First-principles data

Formula & System & Theory & Remark & Overall reaction energy per atom removed [eV] \\
\hline
W(110) slab with an adatom & reaction W* + 3 CO(g) → W(CO)3(g) at the added W atom (originally bonded to 4 W), 1.77 nm² supercell & r²SCAN+rVV10 & not checked against measurements & 0.17 \\